{"formula": "Mg3Zn5S3O2SeTe2", "sg": "No. 25", "xc": "MACE-MPA-0 (machine-learned potential)", "remark": "doubtful: the cell and its end members may not have kept one structure", "energy of mixing ΔE_mix (reference states: Zn8S3O2SeTe2 and Mg8S3O2SeTe2, both in space group Pmm2) [meV per atom]": -24.79}